Relaxed structures from a DFT study of Be on Si's site at the C core of the 90° Shockley partial in SiC (F-43m)

They can include metastable forms and reference structures, such as a clean host or a free molecule. Learned potentials proposed many of the starting structures, and made any amorphous part.

The defect in the dipole's cell (BeC288Si287, charge +2), relaxed in r2SCAN:
576
Lattice="15.0888 -15.1411 0.0158 16.9147 15.1411 -0.0209 0 0 12.3218" pbc="T T T"
C 8.445 -7.879 0.011
C 15.643 -5.362 0.006
C 20.927 -5.382 0.007
Si 22.7 -4.78 0.019
Si 6.601 -4.706 0.009
Si 17.43 -4.735 0.005
C 22.757 -2.904 0.018
C 27.841 -2.909 0.004
C 6.528 -2.807 0.004
C 12.189 -2.821 0.004
C 17.535 -2.846 0.004
Si 2.878 -2.203 0.006
Si 14.031 -2.2 0.007
C 2.632 -0.311 0.02
C 14.287 -0.313 0.011
Si 16.1 0.326 0.002
Si 6.044 0.372 0.024
C 16.277 2.212 0.004
C 11.062 2.345 -0.005
Si 18.084 2.84 0.001
Si 12.825 2.907 0.002
C 18.155 4.73 0.005
C 23.552 4.692 0.014
C 12.863 4.769 0.008
Si 19.956 5.345 0.008
Si 25.356 5.333 -0.003
Si 14.63 5.383 0.005
C 9.339 7.246 -0.001
C 19.969 7.247 0.003
C 14.634 7.258 0.007
Si 11.102 7.863 0.021
Si 16.401 7.889 0
Si 21.758 7.88 0.004
C 11.077 9.726 0.048
C 16.363 9.776 -0.005
C 21.733 9.786 -0.006
Si 12.825 10.364 0.004
Si 18.129 10.406 -0.009
C 18.035 12.299 -0.019
Si 10.932 0.508 0.115
Si 23.57 2.762 0.059
Si 24.519 -2.272 0.156
C 25.075 -0.49 0.529
Si 8.789 0.517 1.193
C 26.574 -0.479 1.292
Be 23.904 0.368 1.433
C 13.055 -12.934 1.537
Si 14.813 -12.293 1.544
C 14.739 -10.406 1.544
C 20.032 -10.367 1.531
Si 11.132 -9.801 1.544
Si 16.504 -9.769 1.545
C 11.133 -7.883 1.543
C 16.491 -7.884 1.544
C 21.776 -7.88 1.54
Si 12.93 -7.254 1.545
Si 18.259 -7.25 1.544
C 12.966 -5.35 1.547
C 18.29 -5.371 1.545
C 7.55 -5.302 1.545
Si 20.065 -4.753 1.544
Si 9.366 -4.672 1.51
Si 14.771 -4.731 1.547
C 20.149 -2.874 1.54
C 9.405 -2.733 1.457
Si 21.928 -2.26 1.538
Si 26.955 -2.306 1.544
Si 11.326 -2.162 1.528
Si 16.697 -2.207 1.543
C 22.238 -0.412 1.504
C 16.946 -0.32 1.538
Si 18.784 0.306 1.511
Si 30.169 0.315 1.503
C 3.263 2.229 1.53
C 13.641 2.226 1.543
C 18.966 2.192 1.537
C 8.447 2.321 1.472
Si 26.252 2.731 1.527
Si 20.807 2.784 1.535
Si 4.979 2.911 1.513
Si 15.427 2.856 1.544
Si 10.202 2.956 1.531
C 15.494 4.739 1.544
C 20.854 4.693 1.549
C 26.255 4.677 1.528
C 10.217 4.799 1.541
Si 6.695 5.409 1.511
Si 11.989 5.391 1.547
Si 17.277 5.368 1.543
C 22.669 7.246 1.546
C 17.291 7.258 1.541
Si 13.747 7.88 1.548
Si 19.073 7.885 1.54
C 13.711 9.756 1.548
C 19.042 9.784 1.533
Si 15.462 10.398 1.534
Si 20.821 10.422 1.532
C 15.37 12.284 1.52
Si 17.109 12.929 1.519
C 16.895 14.821 1.512
Si 23.545 -7.286 1.551
Si 7.546 -7.24 1.555
C 23.539 -5.44 1.559
Si 25.283 -4.817 1.621
C 3.827 -2.818 1.552
C 14.876 -2.836 1.55
Si 5.609 -2.159 1.564
C 5.337 -0.265 1.607
C 11.722 -0.294 1.588
Si 3.471 0.347 1.557
Si 13.495 0.342 1.558
C 24.419 2.124 1.605
Si 22.664 5.316 1.563
C 11.985 7.252 1.558
C 25.248 -2.966 1.709
C 9.086 -0.278 2.926
Si 27.372 0.273 2.942
Si 8.59 -2.12 3.031
C 29.269 -0.332 3.004
Si 21.406 0.246 2.973
C 27.241 2.168 3.047
Si 29.029 2.819 3.049
Si 7.58 2.959 3.021
C 7.58 4.804 3.047
Si 14.459 12.922 3.05
C 15.717 -12.926 3.083
Si 17.461 -12.281 3.087
C 12.051 -10.422 3.082
C 17.395 -10.402 3.085
Si 13.832 -9.782 3.083
Si 19.146 -9.758 3.081
C 8.443 -7.889 3.092
C 13.823 -7.887 3.084
C 19.13 -7.889 3.084
Si 15.605 -7.257 3.084
Si 20.892 -7.273 3.082
Si 10.235 -7.238 3.08
C 15.643 -5.366 3.085
C 20.898 -5.418 3.088
C 10.255 -5.304 3.071
Si 22.663 -4.848 3.089
Si 6.652 -4.653 3.09
Si 12.079 -4.709 3.086
Si 17.429 -4.738 3.084
C 22.656 -3.019 3.086
C 27.837 -2.891 3.096
C 12.159 -2.804 3.095
C 17.532 -2.849 3.084
C 6.648 -2.675 3.089
Si 2.869 -2.205 3.084
Si 14.021 -2.195 3.091
Si 19.325 -2.232 3.074
C 2.634 -0.31 3.083
C 14.284 -0.308 3.108
C 19.59 -0.346 3.081
Si 0.821 0.325 3.065
Si 16.107 0.327 3.087
Si 10.867 0.362 3.102
C 21.678 2.12 3.115
C 11.014 2.244 3.065
C 16.282 2.212 3.081
C 5.828 2.345 3.065
Si 23.562 2.708 3.126
Si 18.09 2.84 3.077
Si 12.792 2.866 3.079
C 12.845 4.742 3.085
C 18.159 4.732 3.08
C 23.552 4.66 3.122
Si 19.961 5.349 3.083
Si 25.352 5.318 3.074
Si 9.343 5.409 3.076
Si 14.62 5.369 3.083
C 14.628 7.248 3.085
C 9.336 7.259 3.084
C 19.979 7.257 3.078
Si 11.103 7.862 3.102
Si 16.397 7.884 3.08
Si 21.774 7.894 3.081
C 11.081 9.718 3.127
C 16.36 9.771 3.074
C 21.764 9.823 3.072
Si 12.822 10.37 3.091
Si 18.125 10.403 3.07
C 18.029 12.295 3.059
Si 24.321 -2.326 3.237
Si 5.992 0.505 3.185
C 23.692 -0.646 4.184
Si 8.128 0.523 4.281
C 26.709 -0.375 4.544
C 13.039 -12.938 4.613
Si 14.806 -12.299 4.62
C 14.734 -10.41 4.624
C 20.031 -10.365 4.629
Si 11.148 -9.787 4.623
Si 16.5 -9.774 4.625
C 11.138 -7.876 4.62
C 16.486 -7.889 4.626
C 21.776 -7.879 4.624
Si 12.933 -7.252 4.623
Si 18.254 -7.258 4.624
Si 23.544 -7.278 4.639
Si 7.543 -7.244 4.632
C 12.968 -5.352 4.622
C 18.28 -5.38 4.627
C 23.534 -5.424 4.646
C 7.549 -5.307 4.63
Si 20.05 -4.782 4.628
Si 9.363 -4.675 4.624
Si 14.772 -4.732 4.625
C 20.111 -2.905 4.631
C 3.814 -2.832 4.619
C 14.879 -2.84 4.626
C 9.4 -2.737 4.625
Si 21.872 -2.4 4.617
Si 26.951 -2.26 4.625
Si 5.585 -2.163 4.624
Si 16.695 -2.207 4.624
C 22.321 -0.533 4.55
C 16.936 -0.32 4.622
Si 3.424 0.345 4.633
Si 13.445 0.347 4.646
Si 18.749 0.315 4.611
Si 30.15 0.312 4.557
C 3.259 2.23 4.615
C 13.633 2.225 4.623
C 18.949 2.201 4.621
C 8.438 2.323 4.558
Si 20.778 2.809 4.623
Si 26.346 2.801 4.615
Si 4.979 2.915 4.62
Si 10.197 2.917 4.599
Si 15.426 2.852 4.62
C 15.492 4.737 4.622
C 20.842 4.708 4.626
C 26.276 4.703 4.615
C 10.214 4.774 4.611
Si 22.653 5.325 4.637
Si 6.697 5.407 4.598
Si 11.984 5.382 4.626
Si 17.277 5.365 4.62
C 11.984 7.246 4.637
C 22.665 7.249 4.625
C 17.29 7.255 4.619
Si 13.747 7.874 4.625
Si 19.072 7.881 4.617
C 13.713 9.748 4.623
C 19.039 9.778 4.61
Si 15.462 10.398 4.611
Si 20.817 10.414 4.61
C 15.369 12.288 4.595
Si 17.11 12.93 4.595
C 16.893 14.823 4.575
Si 25.284 -4.81 4.677
C 25.251 -2.936 4.735
Si 11.293 -2.163 4.651
C 5.2 -0.288 4.673
C 11.573 -0.272 4.692
C 24.551 2.116 4.721
Si 25.016 0.285 5.07
C 7.826 -0.288 5.996
Si 8.323 -2.155 6.104
C 19.611 -0.339 6.127
C 29.367 -0.34 6.115
Si 21.458 0.273 6.122
Si 27.577 0.261 6.079
C 5.874 2.257 6.145
Si 29.045 2.829 6.145
Si 7.584 2.945 6.109
C 7.579 4.793 6.132
Si 18.129 10.405 6.149
C 18.035 12.298 6.139
Si 14.471 12.907 6.135
C 15.713 -12.927 6.162
Si 17.457 -12.281 6.167
C 12.054 -10.416 6.166
C 17.396 -10.398 6.165
Si 13.835 -9.779 6.166
Si 19.145 -9.742 6.163
C 8.442 -7.887 6.173
C 13.821 -7.884 6.166
C 19.135 -7.872 6.165
Si 15.605 -7.255 6.166
Si 20.903 -7.256 6.166
Si 10.239 -7.248 6.162
C 15.64 -5.364 6.167
C 20.921 -5.385 6.172
C 10.27 -5.33 6.151
Si 22.694 -4.794 6.193
Si 6.601 -4.707 6.168
Si 12.088 -4.721 6.163
Si 17.426 -4.737 6.168
C 22.74 -2.906 6.198
C 27.84 -2.912 6.16
C 6.528 -2.808 6.164
C 12.187 -2.823 6.164
C 17.529 -2.846 6.167
Si 2.879 -2.204 6.165
Si 14.029 -2.201 6.166
Si 19.323 -2.224 6.169
C 2.633 -0.312 6.179
C 14.283 -0.314 6.168
Si 0.812 0.325 6.151
Si 16.094 0.326 6.157
Si 6.044 0.372 6.185
C 16.275 2.211 6.162
C 21.677 2.156 6.151
C 27.266 2.154 6.155
C 11.062 2.345 6.155
Si 18.081 2.843 6.16
Si 23.535 2.75 6.22
Si 12.826 2.907 6.161
C 18.153 4.732 6.162
C 23.549 4.672 6.182
C 12.863 4.768 6.166
Si 19.953 5.349 6.164
Si 25.351 5.323 6.159
Si 9.344 5.396 6.15
Si 14.631 5.382 6.164
C 9.338 7.247 6.159
C 19.968 7.248 6.16
C 14.634 7.258 6.165
Si 11.101 7.863 6.177
Si 16.401 7.888 6.159
Si 21.758 7.879 6.162
C 11.074 9.731 6.201
C 16.364 9.775 6.152
C 21.733 9.785 6.153
Si 12.826 10.361 6.161
Si 24.517 -2.311 6.348
Si 10.933 0.507 6.274
C 25.094 -0.487 6.835
Si 8.788 0.517 7.356
C 26.614 -0.495 7.488
C 9.405 -2.734 7.618
C 8.447 2.32 7.633
C 13.058 -12.935 7.696
Si 14.816 -12.293 7.704
C 14.74 -10.406 7.705
C 20.032 -10.367 7.692
Si 11.131 -9.806 7.708
Si 16.504 -9.769 7.706
C 11.13 -7.887 7.705
C 16.49 -7.885 7.706
C 21.776 -7.882 7.702
Si 12.928 -7.256 7.707
Si 18.259 -7.251 7.706
Si 23.546 -7.291 7.714
Si 7.545 -7.24 7.715
C 12.963 -5.352 7.708
C 18.288 -5.371 7.707
C 23.542 -5.446 7.724
C 7.55 -5.302 7.705
Si 20.061 -4.756 7.712
Si 9.365 -4.672 7.671
Si 14.768 -4.732 7.709
C 20.141 -2.872 7.709
C 3.827 -2.817 7.711
C 14.872 -2.837 7.712
Si 21.914 -2.277 7.729
Si 26.972 -2.332 7.719
Si 5.609 -2.158 7.724
Si 11.325 -2.163 7.689
Si 16.689 -2.206 7.707
C 22.168 -0.388 7.676
C 11.72 -0.294 7.748
C 16.924 -0.319 7.696
Si 3.471 0.347 7.717
Si 13.494 0.342 7.718
Si 18.747 0.313 7.679
Si 30.183 0.314 7.661
C 3.263 2.229 7.69
C 13.641 2.226 7.703
C 18.954 2.199 7.697
Si 26.272 2.729 7.706
Si 20.79 2.809 7.709
Si 4.979 2.91 7.674
Si 15.427 2.855 7.704
Si 10.203 2.955 7.692
C 15.493 4.739 7.704
C 20.845 4.709 7.706
C 26.245 4.666 7.694
C 10.218 4.797 7.701
Si 22.655 5.324 7.724
Si 6.695 5.407 7.672
Si 11.989 5.39 7.706
Si 17.277 5.369 7.703
C 22.667 7.248 7.704
C 11.985 7.251 7.714
C 17.29 7.259 7.701
Si 13.748 7.878 7.706
Si 19.072 7.886 7.699
C 13.712 9.753 7.705
C 19.042 9.784 7.693
Si 15.463 10.395 7.693
Si 20.821 10.422 7.692
C 15.373 12.281 7.677
Si 17.113 12.927 7.677
C 16.903 14.82 7.668
Si 25.291 -4.834 7.788
C 5.337 -0.266 7.767
C 24.38 2.112 7.81
C 25.265 -2.993 7.878
Si 23.916 0.241 8.061
C 9.088 -0.278 9.088
Si 27.429 0.27 9.114
C 15.719 -12.927 9.243
Si 17.462 -12.281 9.248
C 12.054 -10.42 9.244
C 17.396 -10.401 9.245
Si 13.835 -9.781 9.245
Si 19.147 -9.757 9.242
C 13.823 -7.886 9.245
C 19.131 -7.888 9.245
Si 15.606 -7.256 9.246
Si 20.894 -7.272 9.244
Si 10.236 -7.235 9.243
C 15.643 -5.365 9.247
C 20.902 -5.417 9.249
C 10.255 -5.303 9.232
Si 12.079 -4.708 9.247
Si 17.428 -4.736 9.248
C 17.528 -2.848 9.246
C 6.648 -2.674 9.249
Si 2.869 -2.205 9.245
Si 19.32 -2.224 9.248
Si 8.591 -2.12 9.192
C 2.635 -0.31 9.244
C 19.542 -0.336 9.229
C 29.301 -0.336 9.161
Si 0.824 0.325 9.226
Si 21.34 0.269 9.207
C 11.014 2.243 9.226
C 16.28 2.213 9.244
C 27.254 2.166 9.211
C 5.828 2.344 9.226
Si 18.087 2.843 9.243
Si 29.038 2.822 9.212
Si 12.793 2.866 9.241
Si 7.58 2.958 9.182
C 12.844 4.742 9.246
C 18.158 4.735 9.242
C 7.58 4.802 9.208
Si 25.354 5.327 9.242
Si 9.343 5.406 9.237
Si 14.62 5.369 9.245
Si 19.958 5.356 9.247
C 14.627 7.248 9.246
C 9.338 7.254 9.245
C 19.977 7.262 9.24
Si 16.397 7.883 9.241
Si 21.772 7.899 9.242
C 16.36 9.771 9.235
C 21.763 9.827 9.232
Si 18.125 10.402 9.231
C 18.029 12.294 9.22
Si 14.471 12.917 9.212
C 8.443 -7.884 9.252
Si 22.668 -4.845 9.257
Si 6.652 -4.651 9.251
C 22.674 -3.02 9.254
C 27.855 -2.905 9.26
C 12.158 -2.803 9.256
Si 14.018 -2.195 9.253
C 14.279 -0.308 9.271
Si 16.1 0.328 9.252
Si 10.868 0.361 9.264
Si 5.992 0.504 9.347
C 21.659 2.156 9.264
Si 23.539 2.765 9.344
C 23.546 4.686 9.283
Si 11.107 7.853 9.263
C 11.091 9.701 9.289
Si 12.829 10.36 9.254
Si 24.356 -2.345 9.431
C 23.846 -0.511 9.893
Si 8.127 0.522 10.441
C 22.311 -0.504 10.581
C 26.761 -0.377 10.68
Si 30.159 0.312 10.725
C 8.438 2.322 10.719
C 16.898 14.823 10.738
C 13.045 -12.937 10.774
Si 14.809 -12.297 10.782
C 14.737 -10.408 10.785
C 20.032 -10.365 10.79
Si 11.152 -9.78 10.785
Si 16.502 -9.771 10.786
C 11.141 -7.871 10.781
C 16.488 -7.887 10.786
C 21.778 -7.879 10.784
Si 18.257 -7.254 10.785
Si 23.547 -7.279 10.8
Si 7.544 -7.237 10.794
Si 12.935 -7.249 10.784
C 18.285 -5.376 10.787
C 23.545 -5.429 10.806
C 7.55 -5.303 10.791
C 12.969 -5.349 10.783
Si 20.059 -4.767 10.787
Si 25.3 -4.818 10.842
Si 9.364 -4.672 10.785
Si 14.773 -4.731 10.786
C 20.133 -2.894 10.785
C 3.813 -2.831 10.78
C 14.878 -2.839 10.787
C 9.4 -2.735 10.786
Si 21.906 -2.33 10.778
Si 26.959 -2.266 10.785
Si 5.584 -2.163 10.785
Si 11.293 -2.162 10.813
Si 16.694 -2.206 10.787
C 5.198 -0.288 10.834
C 16.931 -0.319 10.789
Si 3.423 0.345 10.795
Si 13.445 0.347 10.811
Si 18.745 0.315 10.777
C 3.258 2.23 10.777
C 13.633 2.226 10.786
C 18.948 2.203 10.785
Si 20.783 2.814 10.793
Si 26.345 2.81 10.785
Si 4.979 2.915 10.782
Si 10.197 2.916 10.761
Si 15.426 2.852 10.784
C 15.492 4.737 10.785
C 20.842 4.716 10.79
C 26.284 4.715 10.774
C 10.214 4.773 10.773
Si 22.65 5.342 10.805
Si 6.697 5.407 10.758
Si 11.984 5.381 10.789
Si 17.277 5.365 10.784
C 11.985 7.242 10.801
C 17.289 7.256 10.782
C 22.664 7.261 10.786
Si 13.748 7.873 10.789
Si 19.072 7.882 10.781
C 13.716 9.745 10.789
C 19.039 9.779 10.773
Si 15.462 10.397 10.775
Si 20.817 10.414 10.772
C 15.372 12.287 10.76
Si 17.112 12.93 10.758
C 25.278 -2.974 10.895
C 11.574 -0.271 10.855
C 24.567 2.149 10.876
Si 25.014 0.261 11.094
C 7.826 -0.288 12.156
Si 21.544 0.245 12.244
Si 27.566 0.269 12.229
C 15.713 -12.927 12.325
Si 17.457 -12.28 12.329
C 12.058 -10.412 12.326
C 17.396 -10.397 12.327
Si 13.836 -9.777 12.327
Si 19.146 -9.74 12.323
C 13.824 -7.881 12.326
C 19.137 -7.87 12.325
Si 15.607 -7.254 12.327
Si 20.905 -7.251 12.324
Si 10.242 -7.243 12.323
C 10.271 -5.326 12.312
Si 12.089 -4.718 12.324
Si 8.323 -2.154 12.265
Si 19.336 -2.224 12.318
C 19.64 -0.343 12.275
C 29.367 -0.336 12.277
Si 0.811 0.325 12.316
C 21.701 2.149 12.304
C 27.276 2.164 12.31
C 5.874 2.257 12.306
Si 29.044 2.832 12.305
Si 7.584 2.945 12.27
C 7.579 4.793 12.293
Si 9.344 5.396 12.312
Si 14.468 12.912 12.299
